SrAlSi (P-6m2) was studied in r²SCAN, where its density of states within about 0.4 eV of the Fermi energy equals 0.360 states/eV per atom. Within GGA-PBEsol, a nanosheet of Sn4Zr3HfSe16 is found to have a density of states within about 0.4 eV of the Fermi energy of 0.225 states/eV per atom and an alloy formation energy referenced to the corresponding HfSnSe4 and ZrSnSe4 sheets of -0.007 meV atom⁻¹.